Formula	Symmetry	System	Method	Density of states within about 0.2 eV of the Fermi level [states/eV per atom]
PtPdSe4	P2/m	on the lattice of PtPdTe4	rev-vdW-DF2	0.365